DFT results

| Compound | Space group | System | Method | Remark | Result | experimental value |
|---|---|---|---|---|---|---|
| orthorhombic ruthenium sesquisilicide | - | point defect In_Si, 8d (0.13, 0.4, 0.4), at the defect's most favourable chemical potentials | r2SCAN with HSE06 band edges | - | formation energy at the VBM for charge state 0 1.61 eV; formation energy at the VBM for charge state -1 1.61 eV | - |
| (011) ZnSiAsP surface | I2_12_12_1, no. 24 | terminated by a half-occupied layer of As, with Zn beneath, from the bulk band edges | hybrid DFT (HSE06) | - | electron affinity χ 3.29 eV | - |
| Ca4TiN4 | P-1 | Ti on Ca's site, site 2i at 0.26 0.77 0.52 | r2SCAN with HSE06 band edges | further charges may be stable | zero-phonon energy for hole capture at a centre of charge +1 1.91 eV; structural relaxation energy after a defect of charge +1 captures a hole 0.56 eV; avg. phonon energy (h⁺ capture at q = +1) 56 meV; HR factor S, lower limit (h⁺ capture, charge state +1) 9.9; classical activation barrier to radiationless hole capture at a centre of charge +1 0.82 eV; peak photon energy emitted if hole capture by the +1 charge state is radiative 1.35 eV | - |
| (100) RuSnTe surface | P2_1/c, no. 14 | Sn-terminated, with Ru beneath | DFT (r2SCAN) | - | mean tensile surface stress (τ11 + τ22)/2 0.1 N/m | - |
| (001) CuGd2RbS4 surface | Cmcm, no. 63 | S-terminated, with Gd beneath, from the bulk band edges | DFT (r2SCAN) | - | E_vac − E_VBM 5.11 eV | - |
| Ba2InSbO6 | Fm-3m | (110) surface, ending in 2 O over Ba2InSbO2 | DFT (r2SCAN) | - | displacement of surface oxygen atoms away from the middle of the slab -0.16 Å | - |
| rock-salt scandium mononitride | Fm-3m, no. 225 | point defect V_Sc | r2SCAN with HSE06 band edges | further charges may be stable | zero-phonon energy for hole capture at a centre of charge +2 0.60 eV; structural relaxation energy after a defect of charge +2 captures a hole 1.21 eV | - |
| Sr2BiScO6 | P21/c | Sn on Bi's site | r2SCAN with HSE06 band edges | - | zero-phonon line energy E_ZPL for capture of an electron by the defect with charge 0 2.71 eV; structural relaxation energy after a defect of charge 0 captures an electron 0.95 eV; mean phonon energy of the q → q − 1 electron-capture transition with q = 0 52 meV; HR factor S, lower limit (e⁻ capture, charge state 0) 18.3; configuration-coordinate crossing-point barrier for electron capture by the 0 charge state 0.81 eV; vertical emission energy for radiative electron capture by the 0 state 1.75 eV | - |
| ZnInGaO4 (indium gallium zinc oxide) | R3m, no. 160 | (11-20) facet, ZnInGaO4-terminated, with ZnInGaO4 beneath | DFT (r2SCAN) | - | displacement of surface gallium atoms away from the middle of the slab -0.17 Å; displacement of surface indium atoms away from the middle of the slab -0.16 Å; displacement of surface zinc atoms away from the middle of the slab -0.26 Å | - |
| akimotoite (MgSiO3) | R-3 | interstitial Mg, in the growth that favours it most | r2SCAN with HSE06 band edges | further charges may be stable | formation energy with the Fermi level at midgap 2.80 eV | - |
| Al2IrO6 | P42/mnm | (100) surface, ending in O (out of 3 O) over 2 O (out of 3 O) and Al2Ir | DFT (r2SCAN) | - | surface energy σ 1.70 J m-2 | - |
| (010) Ir5Sr2B4 surface | Fmmm, no. 69 | terminated by a half-occupied layer of Sr2Ir, with 2 B beneath | DFT (r2SCAN) | - | mean tensile surface stress (τ11 + τ22)/2 0.6 N/m | - |
| (111) colusite Cu13Ge3MoS16 surface | - | terminated by 10 S (out of 16 S), with Cu10Ge3 (out of Cu13Ge3) and Mo beneath and, on the other side, terminated by 3 Cu (out of Cu13Ge3), with 6 S (out of 16 S) and Mo beneath | DFT (r2SCAN) | - | surface energy γ̄ (mean of top and bottom surfaces) 0.75 J m-2; mean surface stress (fxx + fyy)/2 (tension positive) -0.1 N/m | - |
| TbPO4 | I41/amd | interstitial O, in the growth that favours it most | r2SCAN with HSE06 band edges | - | formation energy with the Fermi level at midgap 3.24 eV | - |
| lithiowodginite (Ta3LiO8) | - | point defect Ce_Li | r2SCAN with HSE06 band edges | further charges may be stable | E(2+/3+) - E_VBM 2.99 eV; E_CBM - E(2+/3+) 1.95 eV; E(+/2+) - E_VBM 4.62 eV; E_CBM - E(+/2+) 0.32 eV | - |
| (01-11) ZnMg2Sb2 surface | P3m1, no. 156 | Sb-terminated, with Mg beneath, from the bulk band edges | DFT (r2SCAN) | - | electron affinity χ 4.44 eV | - |
| Al5C3N | P6_3/mmc, no. 194 | point defect Mg_Al, 4f site at (1/3, 2/3, 0.05), at the chemical potential limit minimizing the defect formation energy | r2SCAN with HSE06 band edges | - | formation energy with the Fermi level at midgap 0.34 eV | - |
| (103) RhMg2Sc surface | I4/mmm, no. 139 | Sc-terminated, with Rh beneath | DFT (r2SCAN) | - | work function φ 2.93 eV | - |
| GeSb4S7 | P2_1/m, no. 11 | point defect V_Sb, Wyckoff position 2e (0.85, 0.25, 0.45), at the chemical potential limit most favorable to the defect | r2SCAN+rVV10 with HSE06 band edges | further charges may be stable | formation energy with the Fermi level at midgap 1.10 eV | - |
| (110) ordered Hg0.5Zn0.5Se surface | Pna2_1, no. 33 | Hg-terminated, with Se beneath and, on the other side, HgSe-terminated, with HgSe beneath | r2SCAN+rVV10 | - | surface energy γ̄ (mean of top and bottom surfaces) 0.36 J m-2; mean surface stress (fxx + fyy)/2 (tension positive) 0.2 N/m | - |
| (0001) delafossite RhAgO2 surface | - | O-terminated, with Rh beneath, from the bulk band edges | hybrid DFT (HSE06) | - | electron affinity χ 6.08 eV | - |
| (10-1) GaBa2GeN surface | P2_1/m, no. 11 | Ge-terminated, with Ba beneath | r2SCAN+rVV10 | - | displacement of surface germanium atoms away from the middle of the slab -0.29 Å | - |
| (001) CrCaP2O7 surface | P-1, no. 2 | CaO-terminated, with O beneath, from the bulk band edges | hybrid DFT (HSE06) | - | electron affinity χ 1.88 eV | - |
| beta-calcium tetraborate | - | - | DFT (r2SCAN) | - | formation energy per atom -2.80 eV atom⁻¹ | CaB4O7 (P21/c): formation enthalpy = -3488 kJ/mol (298 K) |
| AgInSe2 (silver indium diselenide) | R-3m, no. 166 | (0001) facet, terminated by a half-occupied layer of Ag, with Se beneath | DFT (r2SCAN) | - | displacement of surface silver atoms away from the middle of the slab -0.46 Å | - |
| cadmium germanium phosphide chalcopyrite | - | point defect V_Ge | r2SCAN with HSE06 band edges | further charges may be stable | E(0/2+) - E_VBM 0.31 eV; E_CBM - E(0/2+) 1.36 eV; E(-/0) - E_VBM 1.43 eV; E_CBM - E(-/0) 0.23 eV; E(2-/-) - E_VBM 1.52 eV; E_CBM - E(2-/-) 0.14 eV | - |
| MgSr2TeO6 | C2/m, no. 12 | point defect N_O, Wyckoff site 8j, x = 0.02, y = 0.26, z = 0.28, optimal growth conditions for forming the defect | r2SCAN with HSE06 band edges | - | formation energy at the VBM for charge state +1 2.38 eV; formation energy at the VBM for charge state 0 3.76 eV; formation energy at the VBM for charge state -1 6.13 eV | - |
| C7H14ClN10NdO6 | P-1, no. 2 | point defect V_H, Wyckoff 2i, at 0.48 0.34 0.74 in direct coordinates | r2SCAN+rVV10 with HSE06 band edges | further charges may be stable | zero-phonon line energy E_ZPL for capture of an electron by the defect with charge 0 3.28 eV; structural relaxation energy after a defect of charge 0 captures an electron 0.58 eV; mean phonon energy of the q → q − 1 electron-capture transition with q = 0 140 meV; configuration-coordinate crossing-point barrier for electron capture by the 0 charge state 3.16 eV; vertical emission energy for radiative electron capture by the 0 state 2.70 eV; PL FWHM (300 K, electron capture, initial charge 0) 0.67 eV | - |
| AgTaO3 | P4/mbm | (100) surface, ending in O over AgTaO, from the bulk band edges | hybrid DFT (HSE06) | - | electron affinity χ 4.00 eV | - |
| InZnAsTe | R3m, no. 160 | point defect F_Te, at the defect's most favorable μ limit | r2SCAN+rVV10 with HSE06 band edges | further charges may be stable | formation energy at the VBM for charge state +1 0.83 eV; formation energy at the VBM for charge state -1 2.77 eV | - |
| LuNb0.65Ta0.35O4 | C2/c | random alloy | DFT (r2SCAN) | - | atomic volume 11.8 Å³/atom | - |
| MgCdTe2 | R3m | Li on Cd's site | hybrid DFT (HSE06) | further charges may be stable | E(-/+) - E_VBM 0.12 eV; E_CBM - E(-/+) 2.09 eV | - |